First-principles data

Within PBE+D3(BJ), WMo3S3Se5 (P3m1) (+1.6% biaxial strain in the (0001) plane) is found to have a me* of 0.73 m_0.

Within PBEsol, Al2 Ga1 O6 Sc1 (P3̄m1) is found to have a me* of 0.43 m_0.

Within PBE, Hf4 S7 Se1 (R3m) is found to have a me* of 0.31 m_0.

Within PBE+D3, Ag1 H1 O7 P2 Zn1 (P1̄) is found to have a me* of 0.48 m_0.